DFT results

amorphous SiOCN with 11% H (modelled as Si40O40N18C10H14), reaction Si-C + HBr → Si-Br + H-C of one molecule with one Si-C bond, at one 1.84 Å bond picked as typical, with the attacked Si bonded to 1 O and 3 C, and the leaving C to 2 H and 2 Si at angles of 105°, 109° and 114° to the bond by r2SCAN+rVV10 (remark: the glass is a bond-switching model; the highest of 2 saddles; a higher saddle may lie on the way) -> zero-point correction to the transition-state energy (relative to the free gas and the empty glass) 0.12 eV
vitreous La₂Hf₂O₇, reaction La-O + NH3 → La-NH2 + H-O of one molecule with one La-O bond, at one 2.55 Å bond picked as typical, with the attacked La bonded to 8 O, and the leaving O to 1 Hf and 3 La at angles of 90°, 102° and 103° to the bond by r2SCAN+rVV10 (remark: a learned potential made the glass; other bonds change too; the energy may include a settling of the glass; a higher saddle may lie on the way) -> zero-point correction to the transition-state energy (relative to the free gas and the empty glass) 0.03 eV
amorphous SiOₓ with x = 1.75 (modelled as Si40O70), reaction Si-O + HCl → Si-Cl + H-O of one molecule with one Si-O bond, at one 1.65 Å bond picked for a low transition state, with the attacked Si bonded to 3 O and 1 Si, and the leaving O to 2 Si at an angle of 146° to the bond by r2SCAN+rVV10 (remark: the glass is a bond-switching model; rough, as the saddle's unstable mode wasn't resolved) -> zero-point correction to the transition-state energy (relative to the free gas and the empty glass) 0.05 eV
vitreous GeSe, reaction Ge-Se + H2 → Ge-H + H-Se of one molecule with one Ge-Se bond, at one 2.53 Å bond picked for a low transition state, with the attacked Ge bonded to 2 Se and 1 Ge, and the leaving Se to 2 Ge at an angle of 99° to the bond by r2SCAN+rVV10 (remark: a learned potential made the glass; the highest of 2 saddles; a higher saddle may lie on the way) -> zero-point correction to the transition-state energy (relative to the free gas and the empty glass) 0.06 eV
phosphosilicate glass with one P to eight Si (modelled as Si32P4O74), reaction P-O + CH3OH → P-OCH3 + H-O of one molecule with one P-O bond, at one 1.59 Å bond picked for a low product, with the attacked P bonded to 4 O, and the leaving O to 2 P at an angle of 132° to the bond by r2SCAN+rVV10 (remark: the glass is a bond-switching model; the highest of 2 saddles; the H passes by way of another atom; a higher saddle may lie on the way) -> zero-point correction to the transition-state energy (relative to the free gas and the empty glass) -0.03 eV